Simulation summary

transition-state theory on HSE06-D3(BJ)//r²SCAN+rVV10 run on amorphous HfO2 surface bearing 6.7 OH groups per nm², reaction O-H* + Hf(NMe2)4 → O-Hf(NMe2)3* + HNMe2 (Hf(NMe2)4 = tetrakis(dimethylamido)hafnium) at a full inhibitor layer of octylphosphonic acid (bound by OctPO3H2 + OH* → PC8H17O3* + H* + H2O; 5.0 per nm²), 1.19 nm² supercell, gas pressure 10 Pa (remark: not checked against measurements; from a constrained structure, not a true saddle; one patch of a glass that a learned potential made; the reference layer relaxed to a lower form; with estimated vibrations) finished: log10 of the rate constant of the reaction from the adsorbed state in s⁻¹ (250 °C) = -142.7
transition-state theory on ωB97M-V//r²SCAN+rVV10 run on a-SiO2 (F coverage: 4.1 nm⁻²), reaction F* + Hf(MeCp)2Me(OMe) → OMe* + Hf(MeCp)2MeF (Hf(MeCp)2Me(OMe) = methoxo(methyl)bis(methylcyclopentadienyl)hafnium), 1.45 nm² supercell, gas pressure 10 Pa (remark: r2SCAN+rVV10 missed its lab check on sticking probabilities; a higher saddle may lie on the way; an unconfirmed saddle; from a constrained structure, not a true saddle; one patch of a glass that a learned potential made; the adsorbed molecule has a nearly broken bond; the slab has a lower form) finished: log10 of the rate constant of the reaction from the adsorbed state in s⁻¹ (250 °C) = 6.6
transition-state theory on rev-vdW-DF2//r²SCAN+rVV10 run on pristine TiN(100), reaction RuCpEt(CO)2 → RuC9H10O2* (in which its C bonds to the surface's N; RuCpEt(CO)2 = dicarbonyl(cyclopentadienyl)(ethyl)ruthenium), 1.16 nm² supercell, gas pressure 10 Pa (remark: this method missed its lab check on sticking probabilities; the saddle may be that of another motion) finished: log10 of the rate constant of the reaction from the adsorbed state in s⁻¹ (250 °C) = 4.6
transition-state theory on optB88-vdW//r²SCAN+rVV10 run on bare W(110), reaction [C4H9S]* + WOCl4 → Cl* + [C4H9S]WOCl3 at a full inhibitor layer of butanethiol (bound by BuSH → C4H9S* + ½ H2; 6.1 per nm²), 1.48 nm² cell, gas at 10 Pa (remark: not checked against measurements; from a constrained structure, not a true saddle; the adsorbed precursor is ionized, so this holds only at about one per cell; the top may be a constrained point on the way into the layer; with estimated vibrations) finished: log10 of the rate constant of the reaction from the adsorbed state in s⁻¹ (400 °C) = -22.1